DFT results

PBEsol+SOC run on MnIr₂Sn₄ (R3̄m) (remark: not the ground state) finished: average DOS within approximately ±0.2 eV of the Fermi level = 0.680 states/eV per atom, largest local spin magnetic moment μ_spin = 3.246 μ_B, largest orbital moment magnitude on any atom = 0.027 μ_B